Computed values

At the DFT-HSE06 level, W on Ge's site in α-quartz GeO2 (P3121) shows a zero phonon line (hole capture at charge +1) of 3.36 eV, a relaxation energy (hole capture at charge +1) of 1.43 eV, a mean phonon energy (hole capture at charge +1) of 79 meV, a lower bound on the Huang Rhys factor (hole capture at charge +1) of 18.1, a classical barrier to nonradiative capture (hole capture at charge +1) of 0.65 eV and an emission peak if radiative (hole capture at charge +1) of 1.93 eV.

According to HSE06 on r2SCAN+rVV10 geometries, Y in place of Hf paired with a vacancy of O at the 180° domain wall on (110) in polar orthorhombic (Pca21) Hf0.5Zr0.5O2 (with the tetragonal pattern reversed and the polar layers in register, cations ordered in planes that alternate along c, charge +1, defect at (0, 0, 0) and (0.25, -0.25, -0.25) of the non-polar parent's cell, 3-fold O site, one defect per 74 Å² of wall, wall moving with oxygen crossing the cation plane) (remark: not checked against measurements; the defect changes its form as the wall passes; a layer can be half reversed, so the wall's places are only nominal; the wall slides freely from some places; depends on the cell's width; uncorrected for its images' field, which can attract the wall) has a highest overall climb for the wall to pass the defect (easier direction) of 1.154 eV and a highest overall climb for the wall to pass the defect (harder direction) of 1.420 eV.

According to transition-state theory on r2SCAN+rVV10, FC6H4NH2 adsorbed on amorphous Al2O3 with 7.2 OH/nm² (1.11 nm² cell, gas at 10 Pa) (remark: not checked against measurements; one patch of a glass that a learned potential made; the slab has a lower form) has a log10 of the equilibrium fractional coverage by the intact molecule, ignoring reactions (250 °C) of -1.4.

At the r2SCAN+rVV10 with HSE06 band edges level, the tungsten interstitial in 3R-molybdenum(IV) sulfide (remark: a lower state may be missing; a further charge may be stable) shows a highest stable charge of 2 e and a lowest stable charge of 0.00 e.

According to r2SCAN+rVV10, a surface N atom (bonded to 3 Si, and to O of the adsorbate; 1.5 Å below the adsorbate-free surface's top heavy atom) beside intact adsorbed O3 on Si3N4 (amorphous, 4.3 NH2 + 4.3 NH per nm²) (coverage 0.86 per nm²) (remark: one small patch, and a learned potential made the glass; the surface is metastable, as it has a lower form; at best metastable, as a reacted form is lower) has a shortest bond length N-Si of 1.86 Å, a longest bond length N-Si of 1.94 Å and a bond length N-O (to the adsorbate) of 1.43 Å.

At the ωB97M-V//ωB97X-D3(BJ) level, the reaction GaH(OH2)⁺(g) → Ga(OH2)(g) + H⁺(g) (remark: not checked against measurements) shows a dissociation energy at 0 K of 8.95 eV.

At the DFT-r2SCAN level, a boron–vacancy defect pair (B_{C}–Vac_{C}) in rock-salt titanium monocarbide (in the lowest form on its migration path) (remark: a rival form or path lies close; not checked against measurements) shows a relaxation volume of 2.9 Å³.

At the r2SCAN on r2SCAN+rVV10 geometries level, a free-standing Hf0.5Zr0.5O2 slab (parent phase: polar orthorhombic Pca21, orientation: (101), cation layers: 8) (polar axis c, Hf and Zr in alternate planes, at -3% biaxial strain, bare, faces named by its polarization as cut) (remark: not checked against measurements) shows an energy of the equally strained crystal that it was cut from relative to the bulk monoclinic (P21/c) phase without strain of 145.3 meV per cation.

At the r2SCAN+rVV10 level, a single Sn adatom on suspended single-layer 1H-MoS2 in which one vertical S pair is replaced by O (remark: this method missed its lab check) shows a binding energy (at its deepest site, against the free atom, positive if bound) of 1.40 eV, an energy relative to the free atom (at the transition state for passing through) of 4.13 eV, an energy relative to bulk Sn (at its deepest site) of 1.99 eV, an energy relative to bulk Sn (at the transition state for passing through) of 7.52 eV, an energy relative to an adatom on the pristine sheet (at its deepest site) of -0.21 eV and an energy relative to an adatom on the pristine sheet (at the transition state for passing through) of 5.32 eV.

At the harmonic transition-state theory on rev-vdW-DF2 level, decomposition of adsorbed CCCC to adsorbed CCC and adsorbed atomic carbon on Al/Co-terminated CoAl(110) (remark: this method missed its lab check on barriers) shows a log10 of the forward rate constant in s⁻¹ (200 °C) of -3.1, a log10 of the forward rate constant in s⁻¹ (300 °C) of -0.3 and a log10 of the forward rate constant in s⁻¹ (400 °C) of 1.7.

According to r2SCAN with half a core hole, an O atom (neighbours Zn at 1.86 Å (which has 3 O), In at 2.19 Å (5 O), In at 2.28 Å (5 O), In at 2.47 Å (6 O); 3.86 Å from the defect) at an O vacancy (charge 0; the missing O was bonded to 3 In and 1 Ga; nearest metals In at 1.5 Å, In at 1.9 Å, Ga at 2.4 Å, In at 2.8 Å and Zn at 3.2 Å) in amorphous In-Ga-Zn oxide (In:Ga:Zn = 2:1:1) (1 eV broadening, energy scale calibrated to ZnO's measured peak) (remark: not checked against measurements; a learned potential made the glass; includes a lasting rearrangement of the glass) has a peak cross-section of the O K-edge absorption (1st of 2 peaks) of 1.41 Mb and a peak cross-section of the O K-edge absorption (2nd of 2 peaks) of 0.92 Mb.

According to r2SCAN+rVV10 on rev-vdW-DF2 geometries, one Na atom on free-standing monolayer 1H-TaS2 with one S vacancy in the upper face (remark: not checked against measurements; noisy, as this method makes the sheet falsely magnetic) has a barrier to pass through the sheet from where it lands (from above) of 4.71 eV and a barrier to pass through the sheet from where it lands (from below) of 4.88 eV.

At the binary-encounter-Bethe (BEB) theory on Hartree-Fock orbitals with an ωB97M-V threshold level, gaseous Ta(NH2)5 (name: pentaamidotantalum) (remark: not checked against measurements; Hartree-Fock's electronic state may differ from DFT's) shows a total electron-impact ionization cross section at 10 eV of 0.249 Å², a total electron-impact ionization cross section at 12 eV of 1.11 Å², a total electron-impact ionization cross section at 15 eV of 2.92 Å², a total electron-impact ionization cross section at 20 eV of 6.58 Å², a total electron-impact ionization cross section at 30 eV of 11.9 Å² and a total electron-impact ionization cross section at 50 eV of 16.4 Å².

According to DFT-HSE06, B4V3 (Immm, #71) (remark: not checked against measurements) has a product ρλ of resistivity and mean free path (constant mean free path, along a) of 8.50 ×10⁻¹⁶ Ω m², a product ρλ of resistivity and mean free path (constant mean free path, along b) of 10.5 ×10⁻¹⁶ Ω m², a product ρλ of resistivity and mean free path (constant mean free path, along c) of 10.8 ×10⁻¹⁶ Ω m² and a product ρλ of resistivity and mean free path (constant mean free path, averaged over directions) of 9.85 ×10⁻¹⁶ Ω m².

At the LAK on r2SCAN geometries level, an O atom (bonded to 2 In and 2 Zn; 3.51 Å from the defect) at an O vacancy (charge +2; the missing O was bonded to 1 In and 3 Zn; nearest metals Zn at 2.0 Å, In at 2.3 Å, Zn at 2.4 Å, Zn at 2.5 Å and In at 3.6 Å) in amorphous In-Ga-Zn oxide (In:Ga:Zn = 5:1:6) (remark: such values missed their lab check; a learned potential made the glass) shows a quadrupole coupling C_Q of ¹⁷O of 1.72 MHz.

At the DFT-r2SCAN level, wurtzite AlN co-doped with Sr (12.5% of cation sites) and Ge (12.5% of cation sites) (stress-free, one quasi-random Al36Sr6Ge6N48 cell, single domain) (remark: not checked against measurements) shows an elastic constant C11 of 300 GPa, an elastic constant C12 of 125 GPa, an elastic constant C13 of 97 GPa, an elastic constant C33 of 307 GPa and an elastic constant C44 of 88 GPa.

According to ωB97M-V//PBE0-D3(BJ), the gas-phase reaction [CH3][N]1[SiH]2[N]([CH3])[C]12[CH3] → [CH3][N]1[SiH]2[N][C]12[CH3] + CH3 has a reaction enthalpy at 298 K of 285.1 kJ/mol.

According to PBE0-D3(BJ)//ωB97X-D3(BJ), the gas-phase dissociative electron attachment e⁻ + MoO2(NEtMe) → MoO2⁻ + NEtMe (remark: not checked against measurements) has a thermochemical threshold energy at 0 K of 1.74 eV.

According to r2SCAN+rVV10, N2/Ru(0001), clean surface (coverage 0.99 per nm², intact) (remark: this method missed its lab check) has an adsorption energy (negative if bound) of -0.82 eV.

At the r2SCAN with spin–orbit coupling level, YNiGe3 (Cmmm) (r2SCAN structure, axes a < c < b) shows a ballistic conductance per area (across the (001) plane) of 0.414 ×10¹⁵ S/m², a ballistic conductance per area (across the (100) plane) of 0.444 ×10¹⁵ S/m², a ballistic conductance per area (across the (010) plane) of 0.196 ×10¹⁵ S/m², a ballistic conductance per area (across the (110) plane) of 0.438 ×10¹⁵ S/m², a ballistic conductance per area (across the (101) plane) of 0.398 ×10¹⁵ S/m² and a ballistic conductance per area (across the (011) plane) of 0.408 ×10¹⁵ S/m².

According to r2SCAN ΔSCF on r2SCAN+rVV10 geometries, a surface F atom (bonded to Ga; level with the surface's top heavy atom; one of 4 alike) of fluorinated β-Ga2O3(010), with 2.9 terminal F and 8.7 bridging F per nm² (remark: its lab check passed, but had no case like this; the surface is metastable, as it has a lower form) has a core-level F 1s binding energy (from the vacuum level, calibrated to one measured line) of 690.63 eV.

According to DFT-r2SCAN, WSi2 (I4/mmm) (C11b structure, in compression along [100], other stresses relaxed) (remark: past the first instability in r2SCAN) has a stiffness of the softest long-wavelength acoustic wave (at 12% compressive strain) of 106.3 GPa and a stiffness of the softest long-wavelength acoustic wave (at 14% compressive strain) of 26.7 GPa.

According to rev-vdW-DF2, Si in place of one Ti atom 1.8 Å below the Si-terminated C54-TiSi2(111) surface (axes a < b < c, Si relaxes off the site) (remark: this method missed its lab check on pure metals; the clean surface is partly reconstructed) has a substitution energy (Si taken from solid Si, Ti returned to solid Ti) of 3.54 eV and a segregation energy (from the like site 4.7 Å deep, negative if this site is favored) of -0.51 eV.

At the DFT-r2SCAN level, an In atom (bonded to 6 O; 3.99 Å from the defect) at an O vacancy (charge +2; the missing O was bonded to 3 In and 1 Ga; nearest metals In at 2.0 Å, In at 2.4 Å, In at 2.7 Å, Ga at 2.9 Å and In at 3.2 Å) in amorphous In-Ga-Zn oxide (In:Ga:Zn = 4:2:3) (remark: such values missed their lab check, which had only other elements; a learned potential made the glass) shows a quadrupole coupling C_Q of ¹¹⁵In of -129 MHz and a field-gradient asymmetry η of 0.89.

According to r2SCAN+rVV10, TiO2 (rutile) ((100) film at +3% biaxial strain, space group Pnn2) (remark: not checked against measurements) has a mean bond length of Ti of 1.960 Å, a shortest bond of Ti of 1.884 Å, an effective coordination number of Ti of 5.7, a largest displacement of Ti from its ideal site of 0.13 Å and a largest displacement of O from its ideal site of 0.06 Å.

At the ωB97M-V//ωB97X-D3(BJ) level, H⁺ fragment ion production via e⁻ + NSi2H6 → SiH3NSiH2 + H⁺ + 2e⁻ in the gas phase (parent molecule: disilylaminyl radical) (remark: not checked against measurements) shows a thermochemical threshold energy at 0 K of 15.17 eV.

According to CCSD(T)//ωB97X-D3(BJ), the Ti(OH) + O channel of gas-phase TiO(OH) dissociation (remark: not checked against measurements; some of this molecule's thresholds have a large triples correction; a ground state's spin is unsure) has a bond dissociation energy at 0 K of 7.15 eV.

At the DFT-r2SCAN level, Ga,Ta-codoped polar orthorhombic Hf0.5Zr0.5O2 (Pca2₁) with 3.12% Ga and 3.12% Ta on the cation sites (stress-free, one quasi-random Hf15Zr15GaTaO64 cell) (remark: not checked against measurements) shows a lattice constant a of 5.269 Å, a lattice constant b of 5.038 Å and a lattice constant c of 5.070 Å.

At the harmonic transition-state theory on optB88-vdW//rev-vdW-DF2 level, AlBr* dissociation to Al* and Br* on Al-terminated Al3Ta(110) (remark: the same calculation in rev-vdW-DF2 missed its lab check on barriers; the saddle is mainly another motion than the bond's breaking) shows a log10 of the backward rate constant in s⁻¹ (300 °C, per site at unit coverages) of 8.5 and a log10 of the reaction probability per collision from the gas (300 °C) of 0.0.

According to DFT-PBEsol, a titanium substitutional on niobium in Al3Nb (niobium trialuminide) (I4/mmm, #139) (D022 structure) (remark: not checked against measurements) has a formation energy relative to that of Ti's most stable site (extreme Al-rich limit, where a native defect costs no energy) of 0.00 eV, a formation energy relative to that of Ti's most stable site (extreme Nb-rich limit, where a native defect costs no energy) of 0.92 eV and a formation energy relative to that of Ti's most stable site (chemical potentials midway between their two extremes) of 0.00 eV.

According to PBEsol + Boltzmann transport with a constant mean free path, rock-salt palladium hydride (r2SCAN structure) (remark: the same calculation in r2SCAN missed its lab check; the lattice has imaginary phonons at 295 K in one or more functionals) has an ordinary weak-field Hall coefficient at 295 K (negative if electron-like) of -0.270 ×10⁻¹⁰ m³/C.

At the PBEsol on r2SCAN geometries level, interstitial Mo in amorphous W2N (relaxed from the largest voids, mean over sites) (remark: the same calculation in r2SCAN missed its lab check; a learned potential made the glass; the glass settled further at some sites; some hops end in hardly any well; single hops understate the barrier to diffusion) shows a barrier of the easiest single hop of 1.08 eV and a solution energy at the easiest hop's saddle (against bulk Mo) of 1.49 eV.